First-principles data

| Compound | Space group | System | Theory | Unit cell dimension a [Å] | Unit-cell parameter b [Å] | c [Å] | Average distance from the dopant site to its 7 nearest neighbors [Å] | Volume change per atom [%] |
|---|---|---|---|---|---|---|---|---|
| titanite-type CaGe2O5 | C2/c | Na substituting for Ca, 1 in 4 | DFT (r2SCAN) | 6.582 | 8.761 | 6.995 | 2.481 | 0.838 |